BaLa7Y7HfO24 (No. 1) | r2SCAN, of the electrons alone, at long wavelengths | refractive index: 2.061 | birefringence δ: 0.052
manganese metavanadate (No. 136) | HSE06, on the structure from r2SCAN+U, of the electrons alone, at long wavelengths | refractive index: 2.904 | birefringence δ: 0.107
Ba4NiO5 (No. 129) | HSE06, on the structure from r2SCAN+U, of the electrons alone, at long wavelengths | refractive index: 1.965 | birefringence δ: 0.001
copper titanate (No. 12) | HSE06, on the structure from r2SCAN+U, of the electrons alone, at long wavelengths | refractive index: 2.215 | birefringence δ: 0.201
Bi2O2(TeO3) (No. 15) | r2SCAN, of the electrons alone, at long wavelengths | refractive index: 2.285 | birefringence δ: 0.078 [expt.: Bi2O2(TeO3) (smirnite, Aem2): refractive index 2.35 (at 589 nm, least principal value)]
Sr4CrTiV2O12 (No. 65) | HSE06, on the structure from r2SCAN+U, of the electrons alone, at long wavelengths | refractive index: 2.420 | birefringence δ: 0.039
NaAu3Ga2Al2S8 (No. 55) | r2SCANh, of the electrons alone, at long wavelengths | refractive index: 2.262 | birefringence δ: 0.346
Ca4HfTi3Si4O20 (No. 2) | PBE0, of the electrons alone, at long wavelengths | refractive index: 1.897 | birefringence δ: 0.143
Cs2Er2W2SiO12 (No. 19) | PBE0, of the electrons alone, at long wavelengths | refractive index: 1.669 | birefringence δ: 0.008
tantalum(V) oxybromide (No. 11) | PBEsol, of the electrons alone, at long wavelengths | refractive index: 1.904 | birefringence δ: 0.289
Sr18NiTi8O36 (No. 69) | r2SCAN, of the electrons alone, at long wavelengths | refractive index: 2.190 | birefringence δ: 0.093
TlScZr3Ti4O16 (No. 1) | r2SCANh, of the electrons alone, at long wavelengths | refractive index: 1.875 | birefringence δ: 0.400
NbMoO4 (I41md) | HSE06, on the structure from r2SCAN+U, of the electrons alone, at long wavelengths | refractive index: 2.631 | birefringence δ: 0.117
V7SbO20 (No. 85) | r2SCAN, of the electrons alone, at long wavelengths | refractive index: 2.422 | birefringence δ: 0.441
Zn10Si9As4P12Te4 (No. 82) | r2SCANh, of the electrons alone, at long wavelengths | refractive index: 3.066 | birefringence δ: 0.004
NaGdFe2Ti4O12 (P42mc) | HSE06, on the structure from r2SCAN+U, of the electrons alone, at long wavelengths | refractive index: 2.321 | birefringence δ: 0.073
La4Ni2ZrTiO12 (No. 2) | HSE06, on the structure from r2SCAN+U, of the electrons alone, at long wavelengths | refractive index: 2.180 | birefringence δ: 0.054
YTiRuO6 (No. 33) | HSE06, on the structure from r2SCAN, of the electrons alone, at long wavelengths | refractive index: 2.550 | birefringence δ: 0.273
Ba3Sc2IrO9 (Immm) | PBEsol+U, on the structure from r2SCAN, of the electrons alone, at long wavelengths | refractive index: 2.866 | birefringence δ: 0.110
KNaMo2O4 (C2/m) | PBEsol+U, of the electrons alone, at long wavelengths | refractive index: 2.080 | birefringence δ: 0.311
LiGd3W3SiO16 (No. 81) | HSE06, on the structure from r2SCAN, of the electrons alone, at long wavelengths | refractive index: 1.946 | birefringence δ: 0.061
CuBe2BS4 (No. 31) | PBEsol, of the electrons alone, at long wavelengths | refractive index: 2.605 | birefringence δ: 0.031
Pb4MgSeS4 (I4/m) | r2SCAN, of the electrons alone, at long wavelengths | refractive index: 3.339 | birefringence δ: 0.062
zinc metasilicate (No. 62) | PBE0, of the electrons alone, at long wavelengths | refractive index: 1.910 | birefringence δ: 0.007 [expt.: ZnSiO3 (amorphous): refractive index 1.65 (at 589 nm)]
Gd8W7Mo5O48 (No. 1) | HSE06, on the structure from r2SCAN, of the electrons alone, at long wavelengths | refractive index: 1.596 | birefringence δ: 0.002
Ba8Hf3Zr5O24 (No. 166) | r2SCAN, of the electrons alone, at long wavelengths | refractive index: 2.104
Gd3NbO7 (Ama2) | PBEsol, on the structure from r2SCAN, of the electrons alone, at long wavelengths | refractive index: 2.280 | birefringence δ: 0.044
SrBiFeTiO6 (R3) | HSE06, on the structure from r2SCAN+U, of the electrons alone, at long wavelengths | refractive index: 2.315 | birefringence δ: 0.105
Na5Mn2AlF12 (P21/c) | HSE06, on the structure from r2SCAN+U, of the electrons alone, at long wavelengths | refractive index: 1.400 | birefringence δ: 0.007
Ba2Hg6ZrTi7O24 (R3) | r2SCANh, of the electrons alone, at long wavelengths | refractive index: 2.403 | birefringence δ: 0.068
Er2W3O12 (No. 230) | PBE0, of the electrons alone, at long wavelengths | refractive index: 1.637 | birefringence δ: 0.000
Mn2Ti3GeO12 (No. 65) | PBEsol+U, on the structure from r2SCAN+U, of the electrons alone, at long wavelengths | refractive index: 2.866 | birefringence δ: 0.213